{"formula": "Co", "sg": "Fm-3m", "case": "-3% uniaxial strain along [001], other dimensions held", "xc": "MGGAC", "calculated band gap Eg [eV]": 0.00, "experiment": "unstrained Co (A1, Fm-3m): band gap 0 eV (metallic, no gap)"}
{"formula": "NbSe₂", "sg": "No. 194", "case": "+1.5% uniaxial strain along [1-100]", "xc": "r2SCAN+D3(BJ)", "unit-cell parameter c [Å]": 24.87, "ρ [g/cm^3]": 6.358, "average nearest-neighbor distance [Å]": 2.597, "smallest first-neighbour distance of niobium [Å]": 2.596, "longest center-to-vertex distance in the Nb coordination polyhedron [Å]": 2.610, "average strain perpendicular to the loading direction [%]": -0.334, "experiment": "unstrained NbSe2 (2H, P63/mmc): density 6.3 g/cm³; unstrained NbSe2 (4H, P63/mmc): a = 3.44, c = 25.24 Å (phase reported at Nb excess x 0.05-0.17)"}